Simulation summary

Within DFT (r2SCAN), tetragonal Au₄MgMn in No. 123 is found to have a largest sphere-integrated spin magnetisation of 4.20 Bohr magnetons.

Within DFT (r2SCAN), tetragonal La₂MnPt₄Sb₃ in No. 115 is found to have an average volume per atom of 22.1 Å3/atom.

Within DFT (r2SCAN), Ni3RhGa4 in R3 is found to have an average atomic basin volume of nickel from Bader analysis of 12.4 Å³, an average atomic basin volume of rhodium from Bader analysis of 16.6 Å³ and an average atomic basin volume of gallium from Bader analysis of 12.1 Å³.

rhombohedral BrCuLaP in No. 166 was studied in r²SCAN+rVV10, where its basal-plane hole effective mass equals 2.8 m0 and its effective mass of holes in the c direction equals 30 m0.

Within r²SCAN + spin-orbit coupling, monoclinic Br₄Cl₂In₂Zr in No. 12 is found to have an energy separation of the spin-split valence bands of 0.00 meV, an α (VB spin splitting) of 0.00 eV Å, a conduction-band spin splitting of 0.00 meV and a CB spin-splitting coefficient α of 0.00 eV Å.

Within DFT (r2SCAN), orthorhombic CaGa₆Mg₆ in No. 71 is found to have a shortest Ga–Ga distance of 2.75 angstrom, a Mg–Ga nearest-neighbor distance of 2.80 angstrom, a shortest Mg–Mg distance of 2.90 angstrom and a Ca–Mg nearest-neighbor distance of 3.34 angstrom.

C₂Hf₃In MAX phase was studied in DFT (r2SCAN), where its elastic stiffness constant C11 equals 351 GPa, its elastic stiffness constant C12 equals 79.6 GPa, its elastic stiffness constant C13 equals 73.5 GPa, its elastic stiffness constant C33 equals 291 GPa and its elastic stiffness constant C44 equals 103 GPa.

hexagonal K₃O₇Si₂Tb in No. 193 was studied in DFT (r2SCAN), where its shear modulus μ equals 49.6 GPa, its Young modulus equals 127 GPa, its Poisson's ratio (μ) equals 0.28, its ρ_calc equals 3.63 g/cm3, its bulk modulus (K) equals 96.0 GPa and its universal anisotropy equals 0.03.